DFT results

Within r²SCAN+rVV10, a Cl atom (in a molecule with no bond to the surface; bonded to Hf) of intact adsorbed HfCp2Cl2 on amorphous SiO2 with 4.1 OH per nm² (coverage 0.69 per nm²) (remark: one small patch, and a learned potential made the glass; the surface is metastable, as it has a lower form) is found to have a bond distance R(Cl–Hf) of 2.39 Å and a perpendicular height above the outermost heavy atom of the adsorbate-free substrate of 2.6 Å.